First-principles data

- tetragonal CeRu2P2 (space group #139): r2SCAN imaginary dielectric function ε2 (interband only) at 0.5 eV 31, imaginary dielectric function ε2 (interband only) at 0.75 eV 28, imaginary dielectric function ε2 (interband only) at 1 eV 35, imaginary dielectric function ε2 (interband only) at 1.25 eV 24, imaginary dielectric function ε2 (interband only) at 1.5 eV 23, imaginary dielectric function ε2 (interband only) at 2 eV 20
- monoclinic La4Y3S8 (space group #12): r²SCAN+rVV10 imaginary dielectric function ε2 (interband only) at 3 eV 1.2, imaginary dielectric function ε2 (interband only) at 5 eV 5.0
- cubic Pd7Te (space group #225): r2SCAN imaginary dielectric function ε2 (interband only) at 3 eV 13, imaginary dielectric function ε2 (interband only) at 5 eV 4.9
- Au2Al2Sn (space group P63/mmc): r2SCAN imaginary dielectric function ε2 (interband only) at 3 eV 15, imaginary dielectric function ε2 (interband only) at 5 eV 4.9
- LiCaSn (space group P-6m2): r2SCAN imaginary dielectric function ε2 (interband only) at 0.5 eV 15, imaginary dielectric function ε2 (interband only) at 0.75 eV 6.0, imaginary dielectric function ε2 (interband only) at 1 eV 3.6, imaginary dielectric function ε2 (interband only) at 1.25 eV 4.7, imaginary dielectric function ε2 (interband only) at 1.5 eV 16, imaginary dielectric function ε2 (interband only) at 2 eV 14
- Tm3Ru2Ge3 (space group Cmcm): r2SCAN imaginary dielectric function ε2 (interband only) at 3 eV 13, imaginary dielectric function ε2 (interband only) at 5 eV 8.1
- CaPt2As2 (space group P4/nmm): r2SCAN imaginary dielectric function ε2 (interband only) at 3 eV 8.2, imaginary dielectric function ε2 (interband only) at 5 eV 6.8
- Hf2Zr2C3 (space group C2/m): r2SCAN imaginary dielectric function ε2 (interband only) at 3 eV 13, imaginary dielectric function ε2 (interband only) at 5 eV 8.4